DFT results

- SiO2/Si(111), Si atom (bonded to 4 O at 1.60 to 1.63 Å; 1.7 Å into the amorphous SiO2 from the interface) in a stack: PBEsol ΔSCF on HSE06 geometries (remark: atoms' shifts narrowly missed their lab check; one small model of the interface; the frozen core made Si's shifts 12% too large in test molecules; includes this model's interface dipole) E_B − ⟨E_B⟩ for Si 2p (average taken inside the Si layer) 3.06 eV, initial-state contribution to the Si 2p core-level shift relative to the mean line inside the Si 1.20 eV, final-state part of the Si 2p CLS (vs. Si interior mean) 1.86 eV
- gaseous WOF2, at 10 Pa with 100 Pa N2 as the bath gas: unimolecular rate theory on CCSD(T)//PBE0-D3(BJ) (remark: the same calculation in ωB97M-V missed its lab check on main-group rates; the fastest channel needs a change of spin, so may be far slower) log10 of the upper limit to the total single-step unimolecular decomposition rate in s⁻¹ at 100 °C -67.1, log10 of the upper limit to the total single-step unimolecular decomposition rate in s⁻¹ at 200 °C -50.1, log10 of the upper limit to the total single-step unimolecular decomposition rate in s⁻¹ at 300 °C -39.1, log10 of the upper limit to the total single-step unimolecular decomposition rate in s⁻¹ at 400 °C -31.5
- a-InGaZnO4 (low density, 4.75 g/cc), O atom (bonded to 1 In, 1 Ga and 1 Zn; 3.63 Å from the defect) at interstitial H (charge +1; as a hydroxyl; nearest metals Ga at 2.4 Å, Zn at 2.6 Å, Ga at 3.2 Å, In at 3.2 Å and Ga at 3.4 Å): DFT (r2SCAN) (remark: not checked against measurements; a learned potential made the glass; includes a lasting rearrangement of the glass; without the cell's charged background, about 0.2 eV higher per unit of positive charge; with the core hole its sign may differ) initial-state O 1s core-level binding energy shift relative to the O average in the defect-free film -0.04 eV, O 1s binding energy shift in the initial-state approximation, relative to the same atom without the defect -0.06 eV
- unsupported 6-cation-layer HfO2 (100) slab cleaved from the centrosymmetric orthorhombic Pbcn phase, indexed with a = 4.9 Å, b = 5.7 Å, c = 5.2 Å, 1 × (O → 2 F) per 30 Å² surface cell on each side: r²SCAN+rVV10 (remark: not checked against measurements; the k-mesh can miss a band edge) E_vac − E_VBM averaged over both surfaces 8.72 eV, electron affinity averaged over both surfaces 3.43 eV, computed electronic band gap (counting any surface states) 5.29 eV
- gas-phase reaction GeCl(OH)3 → Ge(OH)3 + Cl: a collision-limit estimate on r²SCAN-D4//PBE0-D3(BJ) (remark: not checked against measurements) log10 k_∞ (s⁻¹), upper bound, 200 °C -26.3, log10 k_∞ (s⁻¹), upper bound, 300 °C -18.7, log10 k_∞ (s⁻¹), upper bound, 400 °C -13.4
- amorphous In-Ga-Zn oxide (In:Ga:Zn = 2:1:3), O atom (bonded to 2 In and 2 Zn; 3.97 Å from the defect) at an O vacancy (charge 0; the missing O was bonded to 1 In and 2 Zn; nearest metals In at 1.2 Å, Zn at 2.3 Å, Zn at 2.4 Å, In at 3.0 Å and Zn at 3.1 Å): HSE06 on r²SCAN geometries (remark: such values missed their lab check; a learned potential made the glass; includes a lasting rearrangement of the glass) C_Q(¹⁷O) 2.29 MHz
- amorphous phase of In-Ga-Zn-O with 10:1:1 cation stoichiometry, O atom (neighbours In at 2.11 Å (which has 5 O), In at 2.23 Å (6 O), In at 2.25 Å (5 O), In at 2.42 Å (5 O); 2.62 Å from the defect) at an O vacancy (charge 0; the missing O was bonded to 3 In; nearest metals In at 1.8 Å, In at 1.8 Å, In at 3.0 Å, In at 3.2 Å and In at 3.5 Å): HSE06 ΔSCF on r²SCAN geometries (remark: not checked against measurements; a learned potential made the glass) oxygen 1s core-level binding energy minus its mean value in the film without defects -0.19 eV
- diamond cubic Si, Pt–vacancy pair (PtSi–VSi), ground-state configuration in each charge state: DD-r²SCAN lowest of the three principal elastic dipole components, charge -2, Fermi level pinned to the VBM (positive = lattice dilation) -39.5 eV, P_2 (principal elastic dipole components ordered P_1 ≤ P_2 ≤ P_3, positive = expansive), q = -2, E_F = E_VBM -17.6 eV, maximum eigenvalue of the elastic dipole tensor P_ij for q = -2 and E_F = E_VBM (positive = expansive) -17.6 eV
- the reaction CH3NH* → CH3* + NH* on Mo(110): harmonic transition-state theory on RPBE//rev-vdW-DF2 log10 of the forward rate coefficient in s⁻¹ at 200 °C -0.1, log10 of the forward rate coefficient in s⁻¹ at 300 °C 2.2, log10 of the forward rate coefficient in s⁻¹ at 400 °C 3.9, lg(k_rev/s⁻¹) at 300 °C, site-normalised, unit coverages -8.6
- adlayer of ScCp on Al/Sc-terminated Al3Sc(111), A = 2.03 nm²: RPBE//rev-vdW-DF2 (remark: not checked against measurements) ΔE_f per adsorbate at 3.4 nm^-2 vs. Sc(s), CH4(g), H2(g), mean 4.96 eV, ΔE_f per adsorbate at 3.9 nm^-2 vs. Sc(s), CH4(g), H2(g), mean 5.23 eV, ΔE_f per adsorbate at 4.4 nm^-2 vs. Sc(s), CH4(g), H2(g), mean 5.45 eV
- hydroxylated monoclinic ZrO2(-111), with 4.5 bridging OH per nm², carrying the product of O-H* + MoO2Cl2 → O-MoO2Cl* + HCl, reaction MoO2Cl* + H2 → MoHO2* + HCl, 1.33 nm² supercell, gas pressure 10 Pa: transition-state theory on ωB97M-V//r²SCAN+rVV10 (remark: not checked against measurements; the precursor's own reaction is doubtful) log10(net TOF / s⁻¹) at 150 °C, without competing reactions -16.8, log10(net TOF / s⁻¹) at 250 °C, without competing reactions -13.1, log10(net TOF / s⁻¹) at 350 °C, without competing reactions -10.5, log10(net TOF / s⁻¹) at 450 °C, without competing reactions -8.7
- cubic ZrAl3, single-crystalline, specularity parameter p = 0, average over crystal orientations: RPBE + a Boltzmann size-effect model (remark: not checked against measurements; its bulk resistivity comes from a calculation that missed its lab check) resistivity of a 5 nm wide square wire at 295 K 29.2 μΩ-cm, resistivity of a 10 nm wide square wire at 295 K 19.6 μΩ-cm, resistivity of a 20 nm wide square wire at 295 K 14.7 μΩ-cm, resistivity of a 50 nm wide square wire at 295 K 12.0 μΩ-cm
- one Zn atom on suspended single-layer 1T-TiS2 with a closest-spaced pair of V_S, one per face, at the site where it adsorbs: r²SCAN+rVV10 (remark: this method missed its lab check) distance from the sheet's mid-plane 1.53 angstrom
- one sulfur atom incorporated on the molybdenum sublattice of Mo3Si at 2.4 Å below the silicon-terminated (110) face: r²SCAN+rVV10 on rescaled rev-vdW-DF2 geometries (remark: the same calculation in rev-vdW-DF2 missed its lab check on pure metals) S_Mo defect formation energy with chemical potentials from gas-phase H2S minus H2 for S and the elemental solid for Mo 2.17 eV, energy of segregation from the corresponding site 4.1 Å deep to this site (negative if favorable) 0.22 eV
- clean Ir(111) surface, Br atom (bonded to H, and to Ir of the surface) of intact adsorbed HBr, θ = 0.98 nm⁻²: r²SCAN ΔSCF on r²SCAN+rVV10 geometries (remark: at best metastable, as a reacted form is lower) E_B(Br 3d5/2) (E_F = 0, calibrated to one experimental line) 70.47 eV
- amorphous phase of In-Ga-Zn-O with 4:2:3 cation stoichiometry, Ga atom (neighbours O at 1.84, 1.84, 1.86 and 1.89 Å; nearest metal In at 2.99 Å), defect-free quenched configuration #1: HSE06 ΔSCF on r²SCAN geometries (remark: not checked against measurements; a learned potential made the glass) gallium 2p core-level binding energy minus its mean value in the film without defects 0.13 eV